Calculated properties

With HSE06, we obtain for As on Al's site near the interface of Al2O3 on cation-terminated In0.5Ga0.5As(001) (2.1 Å into the amorphous Al2O3 from interface 1, the upper cation-terminated (001) face of In0.5Ga0.5As against Al2O3, at a site bonded to 6 O) (remark: one site in one model; shallow levels aren't counted; includes a wider rearrangement of the stack) a lowest-energy charge state over the entire In₀.₅Ga₀.₅As bandgap of 0.00 e.